Compound	Space group	System	Theory	Calculated smallest direct gap [eV]
Cd2Hg2ZnS5	Imm2	-	r2SCAN0	2.371
ordered Cd0.75Zn0.25Se	P-43m	in the Cd3ZnS4 lattice	HSE06@PBE	1.852